Simulation summary

Task: estimate the DFT (PBEsol) result for InAu2Zr3 (P4/mmm, tetragonal).
Answer: theoretical band gap 0.00 eV

Q: What does GFN1-xTB (tight binding) give for a silver atom occupying a copper lattice site (site 2 of 2) in Cu2I3 (Cc, monoclinic) (1-in-12 replacement)?
A: The density of states within about 0.4 eV of the Fermi level is 1.606 states/eV per atom.